Computed values

We ran r2SCAN on ThPd2 (#139) and found that its ρ_calc is 11.76 g/cm^3, its E_compound − E_competing phases is -8 meV/atom, its cohesive energy Ec is 5.63 eV/atom and its DOS at the Fermi level is 0.37 per eV per atom.
When CuTcO4 (#215) is calculated with DD-r²SCANH with spin-orbit coupling, the calculated bandgap energy is 2.31 eV.
We ran r2SCAN on CaMgSi (I4/mmm) and found that its formation enthalpy is -0.34 eV/atom.
We ran vdW-DF3-opt2 on MgGa2Te4 (#166) and found that its volume per atom is 30.7 Å3/atom.
When AlTaN2 (P63/mmc) is calculated with r2SCAN, the ρ_calc is 10.41 g/cm^3, the E_compound − E_competing phases is 113 meV/atom and the cohesive energy Ec is 6.66 eV/atom.
When UAl3 (#221) is calculated with r2SCAN, the site magnetic moment (max.) is 2.31 μ_B, the spontaneous magnetization is 0.00 T, the magnitude of the spin polarization at the Fermi level is 0.0 % and the lowest energy among non-FM spin configurations, referenced to FM is -150 meV per magnetic atom.
We ran VASP (PBEsol with hybrid band edges) on CuAlS2, doped with 10^15 cm⁻³ Mg, grown at 950 °C with anion share 1 and copper share 1 and found that its log₁₀ of the concentration of compensating charges in cm⁻³ is 18.82 and its chemical-potential supersaturation is -1.38 eV.
When LaPtGeSi2 (Imm2) is calculated with r2SCAN, the net magnetization is 0.00 Bohr magnetons per atom.
We ran r2SCAN on Ac2Sn2O7 (Cmc21) and found that its net magnetization is 0.00 Bohr magnetons per atom.
We ran r2SCAN on NaLuO2 (#12) and found that its calculated bandgap energy is 4.46 eV.
When rhombohedral BiAlO3 (R3c) is calculated with r2SCAN, the formation enthalpy is -2.26 eV/atom.
We ran our DFT code (PBE) on Ag(100)|NiO|NiO|NiO at −1.2% strain and found that its E_vac − EF is 4.18 eV, its ordering energy ΔE is 119 meV, its film stress is -0.0707 N/m and its work of separation is 1.07 J m-2.
We ran r2SCAN on PbPaF7 (#11) and found that its net magnetization is 0.00 Bohr magnetons per atom.
We ran r²SCAN+rVV10 on monazite-type BiPO4 and found that its net magnetization is 0.00 Bohr magnetons per atom.
We ran our DFT code (PBEsol) on Si: silicon with 1 B, 1 N and 2 H added, and 1 Si removed, structure aa47fa and found that its E − E_initial is -3.25 eV.
We ran PBE on L12 La3In (Pm-3m) and found that its net magnetization is 0.00 Bohr magnetons per atom.